First-principles data

Li4ZnN2 [R-3m, #166]
functional: GGA-PBEsol
V/N: 10.2 A^3/atom

MgSn2S2Se [Immm]
functional: r2SCAN meta-GGA
V/N: 23.4 A^3/atom

Sc3Pt2Ga [P4/mmm, #123]
functional: GGA-PBEsol
V/N: 17.5 A^3/atom

delta′-niobium mononitride, +0.5% isotropic strain within the (11-20) plane
functional: HSE06 hybrid DFT
electronic density of states near the Fermi level (within about 0.2 eV): 0.128 states/eV per atom
total energy per atom referenced to zero strain: 1.168 meV/atom
half-trace of the in-plane stress tensor (compression negative): 3.643 GPa

Ti6Ga2C [Fm-3m, #225]
functional: MACE-MPA-0 (machine-learned potential)
compression modulus: 140 GPa

ε-FeSi-type nickel monosilicide, -3% isotropic strain within the (001) plane
functional: HSEsol
electronic density of states near the Fermi level (within about 0.2 eV): 0.160 states/eV per atom
total energy per atom referenced to zero strain: 7.419 meV/atom
half-trace of the in-plane stress tensor (compression negative): -4.848 GPa

MgSc2N [R-3m, #166]
functional: r2SCAN meta-GGA
mass density: 3.010 g/cm³
mean NN distance: 2.473 angstrom
lattice parameter along the a axis: 3.227 angstrom
lattice parameter c: 23.53 angstrom
average nearest-neighbor distance at the 6-coordinate N site: 2.222 angstrom

KGeSb [P63mc, #186]
functional: GGA-PBEsol
remark: doubtful: the gap is so narrow that the bands may be inverted
average electron effective mass: 0.07 m₀